1. Si(100)-(2×1) with one OH and one H on each dimer, all OH on the same side of the dimer row, recoil ejection of SiH from the surface, 1.18 nm² cell, 0 K, initial velocity along the outward normal given to the whole SiH unit, which is anchored by 3 Si-Si bonds and whose Si sits 2.04 Å below the top atom: HSE06 on r2SCAN geometries (remark: the same calculation in r2SCAN missed its lab check on differences between elements' cohesive energies) frozen-atom removal energy (to take neutral SiH far away with every atom frozen) 7.05 eV
2. a-HfO2 carrying 6.7 OH nm⁻², 5.0 nm⁻² of which were then replaced by Cl, recoil ejection of Cl from the surface, PKA: Cl with 3 Cl–Hf bonds to the surface, depth from topmost atom: 2.01 Å, direction: outward normal, cell: 1.19 nm², temperature: 0 K: r2SCAN+rVV10 on r2SCAN geometries (remark: not checked against measurements; a learned potential made the glass) frozen-atom removal energy (to take neutral Cl far away with every atom frozen) 5.80 eV